First-principles data

Q: What does revTPSS give for a neutral silicon interstitial in SrRh<sub>6</sub>Ge<sub>3</sub>Si (space group P-6m2) (33-atom cell)?
A: The density of states within about 0.4 eV of the Fermi level is 0.379 states/eV per atom.